Simulation summary

| Compound | Case | Functional | Remark | Calculated E_g(doped) − E_g(undoped), taken between host-like band edges [eV] |
|---|---|---|---|---|
| ZnO (space group P6_3mc) doped with 8.8×10²⁰ cm⁻³ of Si replacing 2.08% of the Zn atoms | periodic dopants in charge state q = 0, undoped lattice parameters from r2SCAN, w/o SOC | LAK on r2SCAN geometries | the same calculation in HSE06 missed its lab check | -0.057 |
| 4H-SiC (space group P6₃mc) in which As replaces 6.25% of the Si atoms (3.0×10²¹ cm⁻³) | neutral dopants periodically arranged on quasi-cubic sites (4 C neighbors, symmetry 3m), undoped lattice constants from r2SCAN, SOC omitted | HSE06 on r2SCAN geometries | this method missed its lab check; another form is close in energy, and other methods may prefer it | -0.117 |
| InAs (F-43m) at a substitutional Si doping level of 5.6×10²⁰ cm⁻³ (In-site dopant fraction x = 3.12%) | non-SOC calculation, ordered array of charge-neutral dopants, undoped r2SCAN+rVV10 cell parameters | HSE06 on r2SCAN geometries | this method missed its lab check | -0.090 |
| GaN (hexagonal, P63mc) with 6.25% O occupancy on the N site (2.7×10²¹ cm⁻³) | periodic dopants in charge state q = 0, undoped lattice parameters from r2SCAN, w/o SOC | HSE06 on r2SCAN geometries | this method missed its lab check | -0.555 |
| 4.5×10²⁰ cm⁻³ Sb-doped SiC (polytype 3C, F-43m, Si-site dopant fraction 0.926%) | periodic dopants in charge state q = 0, undoped lattice parameters from r2SCAN, w/o SOC | TASK on r2SCAN geometries | the same calculation in HSE06 missed its lab check | -0.022 |
| Si3Ge (space group P-4m2) in which Al replaces 2.08% of the Si atoms (7.5×10²⁰ cm⁻³) | ordered alloy, periodic array of neutral dopants, site beside 2 Si and 2 Ge, at the undoped r2SCAN lattice, site symmetry mm2, no spin-orbit coupling | LAK on r2SCAN geometries | the same calculation in HSE06 missed its lab check; another form is close in energy, and other methods may prefer it | -0.056 |
| GaAs (F-43m) at a substitutional Ge doping level of 6.9×10²⁰ cm⁻³ (As-site dopant fraction x = 3.12%) | periodic dopants in charge state q = 0, undoped lattice parameters from r2SCAN, w/o SOC | TASK on r2SCAN geometries | the same calculation in HSE06 missed its lab check | -0.067 |
| 4H-SiC (space group P6₃mc) in which As replaces 2.08% of the C atoms (1.0×10²¹ cm⁻³) | neutral dopant in a periodic supercell, hexagonal site with 4 Si neighbors, undoped r2SCAN lattice parameters, 3m site symmetry, without SOC | TASK on r2SCAN geometries | the same calculation in HSE06 missed its lab check; another form is close in energy, and other methods may prefer it | -0.140 |